DFT results

Formula  Space group  Functional  Remark  LiSbS2–LiSbSe2 mixing energy (P21/m endmembers as reference) [meV/atom]
Li2Sb2SeS3  Pm  PBE  doubtful: the cell and its end members may not have kept one structure  7.191